crystal & symmetry & system & theory & remark & result \\
\hline
non-crystalline In–Ga–Zn oxide with [In]:[Ga]:[Zn] = 1:1:4 & - & Zn atom (bonded to 4 O; 3.97 Å from the defect) at an O vacancy holding one H (charge -1; as H on metal; the missing O was bonded to 1 In, 1 Ga and 2 Zn; nearest metals Zn at 1.6 Å, In at 1.6 Å, Zn at 2.1 Å, Zn at 2.4 Å and Ga at 2.9 Å) & HSE06 on r2SCAN geometries & such values missed their lab check; a learned potential made the glass; it may ionize in a larger cell; metals trap two of the electrons, and in HSE06 such forms are almost never as stable as charge +1; the sign means little, as η is near 1 & ⁶⁷Zn C_Q -31.9 MHz \\
Mn-decorated Σ3 (112)[1-10] coherent twin boundary of bcc Mo & - & substituting for Mo, 2.74 solute atoms per nm² & PBEsol + Landauer transport & the same calculation in r2SCAN missed its lab check on pure metals' clean boundaries; the functionals differ widely on the added resistance; what a magnetic solute adds depends strongly on the functional; the functionals differ on the solute's moment; may not be converged & solute-induced increase in specific grain boundary resistance 0.067 fΩ m²; RA 0.716 fΩ m²; mean electron reflectivity 47.0 %; ballistic Landauer conductance per unit area 0.6564 ×10¹⁵ S/m² \\
dissociation step c-CH(SiH)CHCHCHCH(ad) → c-C5H5(ad) + SiH(ad) on the Si-terminated (011) facet of IrSi (axis convention b < a < c) & - & - & rev-vdW-DF2 & the saddle has no imaginary mode on a rigid slab & breaking Si-C bond distance at the TS 2.18 Å; net Bader charge on the adsorbate in the activated complex -0.27 e; zero-point energy contribution to the forward activation barrier -0.04 eV \\
a-InGaZnO₄ (low density, 5.24 g/cc) & - & O atom (bonded to 2 In and 1 Ga at 1.83 to 2.21 Å), defect-free, quenched sample 7 & r2SCAN with semicore states & such values missed their lab check; a learned potential made the glass & ¹⁷O quadrupole coupling C_Q (eQV_zz/h) 5.63 MHz \\
ordered Ge₀.₂₅Si₀.₇₅ & P-4m2 & substitutional Ag on the Si site (Ag_Si), an ordered alloy, on the 2g site with 2 Si + 2 Ge neighbours at a mean 2.38 Å & HSE & - & shortest Ag–Si separation, defect charge +1 2.48 Å; Δr(Ag) from the lattice site, q = +1 0.07 Å; shortest Ag–Si separation, defect charge 0 2.41 Å; Δr(Ag) from the lattice site, q = 0 0.17 Å; shortest Ag–Si separation, defect charge -1 2.40 Å; Δr(Ag) from the lattice site, q = -1 0.12 Å \\
La on Hf's site in a stack of amorphous HfO2 between Ti3AlC(001) electrodes & - & 9.3 Å from the electrode's outer plane at interface 1, in the amorphous HfO2, at a site bonded to 7 O, 7.2×10¹³ per cm² & LAK & one site in one model; includes a wider rearrangement of the stack; far spins add noise; not checked against measurements & defect formation energy with EF fixed at the electrode's Fermi level and bulk dhcp La and hcp Hf as reservoirs 1.11 eV \\
aqueous cleavage of the Si-O bond of SiF2-O in the ring SiF2O(SiH2O)2 (a cluster model of strained SiO2) by water & - & 3 further explicit waters, in pure water, associative path & B3LYP-D4/C-PCM & this method missed its lab check & Gibbs free energy increase at 25 °C between the two points that define the ωB97M-V barrier 29.1 kJ mol⁻¹ \\
wurtzite AlN with Zn on 12.5% of the cation sites and Ti on 12.5% of the cation sites & - & stress-free, one quasi-random Al36Zn6Ti6N48 cell, single domain & DFT-LDA & the same calculation in r2SCAN+rVV10 missed its lab check & piezoelectric charge constant d33 10.2 pm/V; piezoelectric charge constant d31 -4.0 pm/V; piezoelectric charge constant d15 -3.0 pm/V; d33,f with in-plane substrate clamping, along c 6.76 pm/V \\
amorphous In-Ga-Zn oxide (In:Ga:Zn = 5:1:3) & - & Zn atom (bonded to 4 O; 3.84 Å from the defect) at an O vacancy (charge 0; the missing O was bonded to 2 In and 2 Zn; nearest metals Zn at 1.7 Å, Zn at 1.8 Å, In at 2.4 Å, In at 2.7 Å and Zn at 2.7 Å) & HSE06 on r2SCAN geometries & such values missed their lab check; a learned potential made the glass & ⁶⁷Zn C_Q -31.4 MHz \\
α-alumina & R-3c & substitutional Pd on the Al site (Pd_Al), net spin 0 μB at charge +1 and 1 μB at charge 0 & HISS & the carrier changes its orbital on the way; such barriers missed their lab check, and real ones can be far lower & classical hole capture barrier at charge 0 from the configuration coordinate diagram 0.75 eV; hole capture barrier from Marcus theory (initial charge state 0) 0.56 eV \\
CH3CH2CH2CH adsorbed on Ir(211) & - & - & optB88-vdW//rev-vdW-DF2 & the same calculation in rev-vdW-DF2 missed its lab check & reaction energy of formation from gaseous CH₄ and gaseous H₂ 1.58 eV \\
4H-silicon carbide & P6₃mc & N interstitial defect (Nᵢ), in its lowest form at each charge & HSE & not checked against measurements & E(+/0) - E_VBM 0.89 eV; pressure coefficient of ε(+1/0) − EV 6 meV/GPa; linear pressure coefficient of E_CBM − ε(+1/0) -3 meV/GPa \\
gaseous ZrH3Cl & - & name: chlorotrihydridozirconium & ωB97M-V//ωB97X-D3(BJ) & - & energy change on relaxation and rearrangement of the cation after vertical ionization -2.93 eV; energy of the relaxed anion relative to the anion at the neutral geometry -0.26 eV \\
(100) ScF₃ at the fivefold site & - & reaction Sc(Me2amd)* + 2 F* → Sc vacancy + ScF2(Me2amd)(g) (Me2amd = N,N'-dimethylacetamidinate) at a top Sc atom (originally bonded to 5 F), 1.62 nm² cell & RPBE//r2SCAN+rVV10 & not checked against measurements; the vacancy's form may be peculiar to r2SCAN+rVV10 & E_des of the etch product 4.04 eV \\
Al₃Ni & Pnma & 0.2 at.% excess Ni & RPBE + transition-state theory with r2SCAN vibrations & the same calculation in r2SCAN missed its lab check on diffusion in compounds; leaves out a mechanism that could be faster; a lower path may exist & Ea of the net-transport (non-tracer) diffusivity of Al along a at 300 °C 1.63 eV; lg D of Al parallel to a at 100 °C, mass-transport diffusivity rather than tracer diffusivity, D in cm² s⁻¹ -24.1; lg D of Al parallel to a at 300 °C, mass-transport diffusivity rather than tracer diffusivity, D in cm² s⁻¹ -16.4; lg D of Al parallel to a at 400 °C, mass-transport diffusivity rather than tracer diffusivity, D in cm² s⁻¹ -14.3 \\
H₂Se adsorbed on the clean, buckled-dimer Si(100)-p(2×2) surface & - & coverage 0.85 per nm², reacted: split into SeH (on Si) and H (on Si), 1 Se-H bond opened & r2SCAN+rVV10 & this method missed its lab check & adsorption energy of the reacted state relative to the gas-phase molecule (negative if exothermic) -2.49 eV \\
hydroxyl-terminated bixbyite Y₂O₃(111) with 3.1 bridging OH groups per square nanometer & - & surface Y atom (bonded to 6 O, and to Cl of the adsorbate; 1.2 Å below the adsorbate-free surface's top heavy atom) beside the adsorbed product of the step O-H* + HfCl4 → O-HfCl3* + HCl, coverage 0.52 per nm² & r2SCAN on r2SCAN+rVV10 geometries & the product may have lower forms & net Bader charge of the yttrium atom in the ground state 2.24 e; final-state partial charge on Y from Bader analysis, including the charge of the core hole 2.55 e \\
AlBr₂Cl adsorbed on Al-terminated γ-TiAl(110) & - & - & detailed balance with unit sticking on RPBE//rev-vdW-DF2 & the same calculation in rev-vdW-DF2 missed its lab check on binding energies & log10 of the rate constant for desorption in s⁻¹ at 200 °C 4.7; log10 of the rate constant for desorption in s⁻¹ at 300 °C 6.8; log10 of the rate constant for desorption in s⁻¹ at 400 °C 8.2 \\
bond-breaking step that turns adsorbed Co(C₂H₅)Cl into adsorbed Co(C₂H₄)Cl plus hydrogen adatom on Al/Co-terminated CoAl(110) & - & - & optB88-vdW//rev-vdW-DF2 & the same calculation in rev-vdW-DF2 missed its lab check; the program warned about an electronic state; the barrier may be too low, as DFT didn't follow the whole path & barrier height from the adsorbed reactant to the transition state 0.58 eV \\
W(110) with adsorbed WF₄ & - & - & optB88-vdW//rev-vdW-DF2 & the same calculation in rev-vdW-DF2 missed its lab check & surface binding energy of the adsorbate, Eb (negative if bound) -4.33 eV; formation energy relative to W(s), HF(g) and H₂(g) -4.42 eV \\
HCOO on Ru(0001) precovered with 1.3 ethylbenzene molecules per nm² & - & 1.59 nm² cell, PhEt: ethylbenzene & r2SCAN+rVV10//rev-vdW-DF2 & the same calculation in rev-vdW-DF2 missed its lab check on clean surfaces & E_f [H₂O(g)/CH₄(g)/H₂(g) reference] 0.65 eV \\
titanium disilicide (TiSi₂) & Fddd & suspended 1.21 nm diameter [100]-oriented nanowire, with a the shortest axis and c the longest, 39 atoms per repeat, as Ti13Si26 & RPBE on rescaled r2SCAN geometries & partly reconstructed from the ideal cut & N(EF) 0.554 states/(eV atom) \\
MoSi2 & I4/mmm & Al migration by the vacancy mechanism, on Si's site, paired with a vacancy of Si, rich limits set by the pure elements or spontaneous vacancies, ignoring other compounds & RPBE on r2SCAN geometries & the same calculation in r2SCAN missed its lab check; may not be converged with the cell's size; diffusion in real samples may be far faster & Mo-rich activation energy for diffusion via equilibrium vacancies 2.13 eV; Si-rich activation energy for diffusion via equilibrium vacancies 2.82 eV \\
gas-phase reaction HfCpCl3 + cyclo[NHSiH2NHSiH2] → Hf(NHSiH2NHSiH2(cyclo[CHCHCHCHCH]))Cl3 & - & second reactant: a molecular model of a silazane ring of two Si; surface modeled: silicon nitride & ωB97X-D3(BJ) & the new group bends back onto the metal, which a surface may not allow & Hirshfeld atomic charge q(Hf) in the product 0.64 e; Hirshfeld atomic charge of the silicon at the reaction centre in the product 0.38 e \\